formula; system; theory; remark; E_TS − E_IS without zero-point energy [eV]
S diffusion into the stepped Rh(211) surface; 1.4 S atoms/nm², from the lowest-energy site within 2.15 Å below the surface to the lowest-energy site at a depth of 2.15–4.3 Å; r2SCAN+rVV10 on rescaled rev-vdW-DF2 geometries; "not checked against measurements; the slab may have a lower magnetic state; a host atom moved far off its site; the saddle leads to a state with a displaced host atom; not the effective barrier, as the route passes a lower minimum that would trap the atom"; 2.40
inward transport of atomic nitrogen at the Al3Ti (110) facet terminated by aluminum; N coverage 10.0 nm⁻² (7 per cell), least strongly bound atom, lowest-energy adsorption site → lowest-energy subsurface site (depth ≤ 2.15 Å), others stay on the surface; RPBE on rescaled rev-vdW-DF2 geometries; "not checked against measurements; the layer reconstructs the surface, and other reconstructions may be lower; metastable, as a structure with a displaced host atom lies over 1 eV lower; the highest saddle may be that of a move along the surface; the saddle leads to a state with a displaced host atom; not the effective barrier, as the route passes a lower minimum that would trap the atom"; 0.20
N out-diffusion at the Ir(100) surface; 1.7 N atoms/nm², from the lowest-energy site at a depth of 2.15–4.3 Å to the lowest-energy site within 2.15 Å below the surface; r2SCAN+rVV10 on rescaled rev-vdW-DF2 geometries; "not checked against measurements; the real surface reconstructs, unlike this one; the saddle leads to a state with a displaced host atom; not the effective barrier, as the route passes a lower minimum that would trap the atom"; 1.73
inward transport of atomic oxygen at the NiAl (100) facet terminated by aluminum; θ_O = 10.6 nm⁻² (7 atoms/cell), least-bound atom, IS: lowest subsurface minimum at depth ≤ 2.15 Å, FS: lowest minimum at depth 2.15–4.3 Å, rest of the adlayer still adsorbed; BEEF-vdW on rescaled rev-vdW-DF2 geometries; "not checked against measurements; the layer reconstructs the surface, and other reconstructions may be lower; a whole plane shifted sideways, so it may depend on the slab's size; metastable, as a structure with a displaced host atom lies lower; the saddle leads to a state with a displaced host atom; not the effective barrier, as the route passes a lower minimum that would trap the atom"; 1.71
Cl diffusion into the Ti(0001) surface; 1.9 Cl atoms/nm², from the lowest-energy site within 2.15 Å below the surface to the lowest-energy site at a depth of 2.15–4.3 Å; BEEF-vdW on rescaled rev-vdW-DF2 geometries; "not checked against measurements; magnetic, but relaxed without spin; a whole plane shifted sideways, so it may depend on the slab's size; not the effective barrier, as the route passes a lower minimum that would trap the atom"; 1.27
Si out-diffusion at the Cu(100) surface; 1.7 Si/nm², subsurface (2.15–4.3 Å) → surface, most stable sites; r2SCAN+rVV10 on rescaled rev-vdW-DF2 geometries; "not checked against measurements; metastable, as a structure with a displaced host atom lies over 1 eV lower; a whole plane shifted sideways, so it may depend on the slab's size; the saddle leads to a state with a displaced host atom; not the effective barrier, as the route passes a lower minimum that would trap the atom"; 0.09
Cl migration (outward) at TaSi2(10-12) (Si termination); initial state: most stable subsurface site down to 2.15 Å, final state: most stable surface site, 1.0 Cl atoms nm⁻²; rev-vdW-DF2; "not checked against measurements; a host atom moved far off its site; metastable, as a structure with a displaced host atom lies over 1 eV lower; the saddle leads to a state with a displaced host atom; not the effective barrier, as the route passes a lower minimum that would trap the atom"; 0.14
O migration (outward) at RuAl(100) (Al termination); surface coverage of 9.8 O atoms per nm², 7 per supercell, most weakly adsorbed atom going from its most favorable site no deeper than 2.15 Å to its most favorable surface site, the rest left on the surface; r2SCAN+rVV10 on rescaled rev-vdW-DF2 geometries; "not checked against measurements; the layer reconstructs the surface, and other reconstructions may be lower; metastable, as a structure with a displaced host atom lies lower; a whole plane shifted sideways, so it may depend on the slab's size; a lower minimum on the inner side makes the barrier from there higher; the saddle leads to a state with another adatom moved; not the effective barrier, as the route passes a lower minimum that would trap the atom"; 0.13
outward diffusion of F at the Mo/Si-terminated tetragonal MoSi2(110) surface; the most weakly bound atom of an adsorbed layer of 9.3 F atoms/nm² (5 per cell), with the others left on the surface, from its most stable site 2.15 to 4.3 Å deep to that on the surface; rev-vdW-DF2; "not checked against measurements; metastable, as a structure with a displaced host atom lies lower; a lower route may have been missed; the saddle leads to a state with another adatom moved; not the effective barrier, as the route passes a lower minimum that would trap the atom"; 0.01